DFT results

Calculations on AlY₃O (space group R3̄m) with AM05 yield a calculated band gap of 0.0 eV. With r2SCAN, we obtain for Pd₃ZnPu₂ (space group R3̄m) a density of states within about 0.4 eV of the Fermi energy of 1.202 states/eV per atom, a spin polarisation of the electronic states near the Fermi level of 72.44 % and a max. atomic spin moment ms of 5.499 Bohr magnetons. With HSE06, we obtain for a neutral H-site vacancy (V_H) (10-fold site) in LuCaNaH₆ (space group P6̄) (27-atom cell) a calculated widest band gap in the vicinity of the Fermi level of 2.331 eV, a calculated E_LUMO − E_HOMO of 1.383 eV, a total spin moment per cell of 1 Bohr magnetons and a max. atomic spin moment ms of 0.057 Bohr magnetons. Calculations on Zr5Se3S (space group Cm) with SOGGA11 yield a density of states within about 0.4 eV of the Fermi energy of 0.655 states/eV per atom. With HSE06, we obtain for a neutral Sb-site vacancy (V_Sb) (site 8 of 8) in Al₃In₅Sb₈ (space group Pm) (32-atom cell, from the pure elements) (remark: doubtful: it includes the strain energy of another functional's geometry) a defect formation enthalpy ΔHf of 2.7 eV. With PET-OMAD-S (machine-learned potential), we obtain for ZnCdMgS₃ (space group P6₃mc) an average volume per atom of 22 Å³/atom. With HSE06, we obtain for Bi on the Sn site (Bi_Sn) in Sn₂AlMgSr (space group I4̄m2) (1 in 10) a density of states within about 0.4 eV of the Fermi energy of 0.290 states/eV per atom. Calculations on the SrLiP(112̄0) surface (space group P6̄m2) (4.2 Å film) with r2SCAN yield an average nearest-neighbor distance ⟨dNN⟩ of 2.553 Å, a height difference between the highest and lowest nuclei in the film of 2.831 Å and a minimum distance between any two atoms of 2.333 Å. With PBEsol, we obtain for a sheet of Bi3InSb2Te9 (remark: doubtful) an electron affinity χ of 4.5 eV. With HSE06, we obtain for Ir on the Co site (Ir_Co) in Sn₂Co (space group I4/mcm) (1 in 8) a density of states within about 0.4 eV of the Fermi energy of 0.308 states/eV per atom. With r²SCAN+SOC, we obtain for the (100) surface of CaLa2Pt2 (space group P4/mbm) (7.9 Å film) (remark: doubtful: it includes the strain energy of another functional's geometry) a surface energy σ of 0.8 J/m2. With HSE06, we obtain for Sr₂BaTe₂S (space group C2/c) an elastic Debye temperature θD of 221.1 K.